When the reaction O-H* + SiPh(OMe)3 → O-Si(OMe)3* + C6H6 (first ligand exchange) on low-cristobalite SiO2(101) with 4.9 single silanol groups per square nanometre (1.63 nm² surface cell) is calculated with transition-state theory on r²SCAN+rVV10 (remark: this method missed its lab check on barriers), the log10 of the rate constant of crossing the barrier in s⁻¹ (from the adsorbed state, 100 °C) is -8.0, the log10 of the rate constant of crossing the barrier in s⁻¹ (from the adsorbed state, 200 °C) is -3.6, the log10 of the rate constant of crossing the barrier in s⁻¹ (from the adsorbed state, 300 °C) is -0.8 and the log10 of the rate constant of crossing the barrier in s⁻¹ (from the adsorbed state, 400 °C) is 1.2.
We ran LAK on r²SCAN geometries on a Ga atom (with a share of the trapped electrons; neighbours O at 1.86, 1.88 and 1.92 Å; nearest metal Ga at 2.41 Å; 4.73 Å from the defect) at interstitial H (charge -1; as a hydroxyl; nearest metals Ga at 2.4 Å, Ga at 2.5 Å, Ga at 2.5 Å, Ga at 2.6 Å and Ga at 2.9 Å) in Ga2O3 with an amorphous structure (remark: such values missed their lab check; a learned potential made the glass; metals trap two of the electrons, and in HSE06 such forms are almost never as stable as charge +1) and found that its quadrupole coupling C_Q of ⁷¹Ga is 19.6 MHz and its field-gradient asymmetry η is 0.43.
We ran HSE06//r²SCAN+rVV10 on initially bare bixbyite In2O3(111), after replacing 10.1 O per nm² by S (1.78 nm² surface cell) (remark: a rebuilt layer, which a real surface needn't reach) and found that its highest occupied level of the slab's upper half (relative to vacuum) is -7.07 eV and its lowest unoccupied level of the slab's upper half (relative to vacuum) is -4.35 eV.
When the gas-phase reaction HfCl3I → HfCl2I + Cl is calculated with a collision-limit estimate on PBE0-D3(BJ) (remark: not checked against measurements), the log10 of an upper bound on the high-pressure rate constant in s⁻¹ (200 °C) is -37.9, the log10 of an upper bound on the high-pressure rate constant in s⁻¹ (300 °C) is -28.3 and the log10 of an upper bound on the high-pressure rate constant in s⁻¹ (400 °C) is -21.5.
We ran harmonic transition-state theory on optB88-vdW//rev-vdW-DF2 on the dissociation of adsorbed SiHCl3 into adsorbed SiHCl2 and Cl on Co(0001) (remark: the same calculation in rev-vdW-DF2 missed its lab check on barriers; it probably has a faster way to split; the saddle is mainly another motion than the bond's breaking; a reactant or product has no intact minimum; further bonds break past the saddle) and found that its log10 of the forward rate constant in s⁻¹ (200 °C) is 7.5, its log10 of the forward rate constant in s⁻¹ (300 °C) is 8.4, its log10 of the forward rate constant in s⁻¹ (400 °C) is 9.0 and its log10 of the reaction probability per collision from the gas (300 °C) is -3.2.
When Si-doped GaN (P63mc, 2.78% of N sites substituted, 1.2×10²¹ cm⁻³) (periodically doped with neutral impurities, r2SCAN cell parameters from before doping, excluding SOC) is calculated with r2SCAN (remark: not checked against measurements; the valence band edge is ill-defined), the calculated mean energy of the second-lowest minority-spin impurity band in the gap (above the valence band edge) is 1.22 eV, the calculated bottom of the second-lowest minority-spin impurity band in the gap (above the valence band edge) is 1.10 eV, the calculated top of the second-lowest minority-spin impurity band in the gap (above the valence band edge) is 1.41 eV, the filling of the second-lowest minority-spin impurity band in the gap is 12 %, the share on Si of the second-lowest minority-spin impurity band in the gap is 22 % and the share on Si's neighbors of the second-lowest minority-spin impurity band in the gap is 28 %.
We ran r²SCAN+rVV10 on Hf(NMe2)4 adsorbed on Ru(0001), with a quarter layer of O in hcp hollows (2×2) (molecular adsorption, coverage 0.99 nm⁻²) and found that its shortest bond from adsorbate N to surface Ru is 2.25 Å, its shortest bond from adsorbate Hf to surface O is 2.17 Å, its largest change in Hf-N bond length on adsorption is 0.340 Å, its largest change in C-N bond length on adsorption is 0.032 Å and its largest change in C-H bond length on adsorption is -0.010 Å.
We ran r²SCAN+rVV10//rev-vdW-DF2 on an adsorbed CH3O layer on Si-terminated h-MoSi2(10-11) (surface cell area 1.07 nm²) (remark: not checked against measurements; the surface itself rearranges; may be far too high, as forms that rebuild the surface were set aside) and found that its mean formation energy per adsorbate (11.2 per nm², against CH4(g), H2O(g) and H2(g)) is 0.31 eV, its mean formation energy per adsorbate (12.2 per nm², against CH4(g), H2O(g) and H2(g)) is 0.44 eV and its mean formation energy per adsorbate (14.1 per nm², against CH4(g), H2O(g) and H2(g)) is 0.67 eV.